DFT results

Calculations on an orthorhombic HfSi2(010)/cubic V3Si(100) junction with r²SCAN+rVV10 yield a work of separation of 4.50 J/m², a shortest distance across of 2.35 Å and a contact potential of 1.35 eV.

With r²SCAN+rVV10, we obtain for a NaCl-type PaN(100)/B2 PrHg(100) junction a work of separation of 1.85 J/m², a shortest distance across of 2.64 Å and a contact potential of -0.412 eV.

With r²SCAN+rVV10, we obtain for a tetragonal AlInP2(100) [zincblende (110)]/SnSe(100) [Pnma] junction a work of separation of 0.384 J/m², a shortest distance across of 2.84 Å and an interface dipole of 0.315 eV.

Calculations on CuAu(101)/Al-terminated LiAlO2(101) (γ-LiAlO2 type) with r²SCAN+rVV10 with HSE06 band edges yield an electron barrier of 3.50 eV.

Calculations on a rhombohedral Ni3S2(01-12)/B1 LuN(100) junction with r²SCAN+rVV10 (remark: this method failed a lab check: work of separation) yield a work of separation of 1.98 J/m².

With r²SCAN+rVV10 with HSE06 band edges, we obtain for cubic Sc4C3(100) grown on rhombohedral Ga2O3(01-12) a valence offset (film less substrate) of 4.00 eV and a conduction offset (film less substrate) of 0.337 eV.

With r²SCAN+rVV10, we obtain for a cubic Nb3Ge(110)/1:2 ordered perovskite Ba3MgNb2O9(11-20) junction (remark: this method failed a lab check: work of separation) a work of separation of 1.95 J/m².

Calculations on NbN on a SiGe(100) substrate with r²SCAN with HSE06 band edges (remark: this method failed a lab check: a barrier's change between two nitrides or other such compounds on Si or Ge) yield an electron barrier of 1.03 eV and a hole barrier of 0.00452 eV.

Calculations on a TiO2(100) [P42/mnm]/B3 AlSb(110) junction with r²SCAN+rVV10 yield a work of separation of 1.08 J/m², a shortest distance across of 1.79 Å and an interface dipole of 0.110 eV.

Calculations on Cu(111) on InTaO4(010) (wolframite structure) with r²SCAN+rVV10 with HSE06 band edges yield an electron barrier of 1.95 eV.

Calculations on Pca21 HfO2(100) on Cmcm Ca3VN3(100), fit 2 with r²SCAN+rVV10 with HSE06 band edges yield a valence offset (film less substrate) of -4.33 eV and a conduction offset (film less substrate) of -0.200 eV.

Calculations on BiITe on MgAl2Se4 with r²SCAN+rVV10 with HSE06 band edges yield an electron barrier from the lower sheet into the upper of -1.32 eV.

Calculations on a monoclinic SrGeO3(10-1)/monoclinic SrSiO3(10-1) junction with r²SCAN+rVV10 yield a work of separation of 1.68 J/m², a shortest distance across of 2.46 Å and an interface dipole of 0.149 eV.

With r²SCAN+rVV10, we obtain for a SnSe(100) [Pnma]/rhombohedral BaTiF6(11-20) junction a work of separation of 0.232 J/m², a shortest distance across of 3.15 Å and an interface dipole of -0.108 eV.

Calculations on a hexagonal WC(10-10)/sillenite-type Bi12GeO20(110) junction with r²SCAN+rVV10 (remark: this method failed a lab check: work of separation) yield a work of separation of 0.394 J/m².

Calculations on the 1L Bi2Se3/Mo(100) interface with r²SCAN+rVV10 (remark: the sheet didn't stay whole) yield a unrelaxed work of separation of 5.02 J/m², a spacing of 1.66 Å, a work function of the contact of 3.91 eV and a change of vacuum level on adding the sheet of 1.15 eV.

With r²SCAN+rVV10 with HSE06 band edges, we obtain for R-3m Bi2Te2Se(0001) on F-43m InP(111)B a valence offset (film less substrate) of -0.609 eV and a conduction offset (film less substrate) of -1.69 eV.

Calculations on Pm-3m AuZn(110) on C2/c Bi2Se3O10(100) with r²SCAN+rVV10 yield a shortest distance across of 1.88 Å and an interface dipole of -0.585 eV.

With r²SCAN+rVV10 with HSE06 band edges, we obtain for fcc Cu(100) on top of wurtzite-stannite Cu2MgSiS4(010) (remark: this method failed a lab check: a barrier's change between two metals on one substrate) an electron barrier of 1.58 eV and a hole barrier of 1.52 eV.

With r²SCAN+rVV10 with HSE06 band edges, we obtain for MgCu2-type ScNi2(111) on top of tetragonal SnO2(100), coincidence cell 3 (remark: this method failed a lab check: a barrier's change between two metals on one substrate) an electron barrier of -0.779 eV and a hole barrier of 3.63 eV.

Calculations on a tetragonal Nb3B2(100)/orthorhombic Ag2BaSnS4(001) junction with r²SCAN+rVV10 yield a shortest distance across of 1.92 Å and an interface dipole of -0.660 eV.

Calculations on a CuAu-type NbIr(101)/rhombohedral Ga2O3(01-12) junction, coincidence cell 2 with r²SCAN+rVV10 yield a shortest distance across of 2.02 Å and an interface dipole of -0.102 eV.

Calculations on tetragonal SrS2(100) grown on cubic SrO(100) with r²SCAN+rVV10 with HSE06 band edges yield a valence offset (film less substrate) of 1.53 eV and a conduction offset (film less substrate) of -0.872 eV.

With r²SCAN+rVV10, we obtain for a cubic LaAlO3(110)/trigonal CaMg2As2(0001) junction a work of separation of 1.08 J/m², a shortest distance across of 1.95 Å and an interface dipole of -0.118 eV.

With r²SCAN+rVV10, we obtain for a cubic PbS(100)/cubic CdTe(100) junction a work of separation of 0.448 J/m², a shortest distance across of 2.65 Å and an interface dipole of -0.871 eV.

With r²SCAN+rVV10 with HSE06 band edges, we obtain for orthorhombic CsCuO(100) grown on triclinic HfZrO4(001) [baddeleyite (001)] a valence offset (film less substrate) of 2.67 eV and a conduction offset (film less substrate) of -0.516 eV.

With r²SCAN+rVV10 with HSE06 band edges, we obtain for a vertical WS2/HfNI heterostructure of monolayers (remark: this method failed a lab check: barrier for holes) a hole barrier from the lower sheet into the upper of 0.615 eV.

Calculations on cubic InAs(110) grown on tetragonal CuInSe2(101), coincidence cell 2 with r²SCAN+rVV10 with HSE06 band edges yield a valence offset (film less substrate) of 0.160 eV and a conduction offset (film less substrate) of -0.291 eV.

With HSE06, we obtain for KGdThTe6 (Amm2) a calculated band gap of 0.53 eV.

Calculations on a face-centered cubic Pt(100)/6H SiC(10-10) junction with r²SCAN+rVV10 yield a shortest distance across of 2.05 Å and an interface dipole of 0.450 eV.

With r²SCAN+rVV10, we obtain for a trigonal SrZn2P2(0001)/tetragonal Ba2ZnN2(101) junction a work of separation of 0.956 J/m², a shortest distance across of 2.04 Å and an interface dipole of 3.47 eV.

Calculations on an orthorhombic Nb3B4(101)/CrSi2-type NbGe2(10-10) junction with r²SCAN+rVV10 yield a work of separation of 3.67 J/m², a shortest distance across of 2.21 Å and a contact potential of 0.233 eV.